DFT results

According to PET-OMAD-S (machine-learned potential), W$_3$V (P4/mmm, #123) has a formation energy per atom of -0.06 eV atom⁻¹.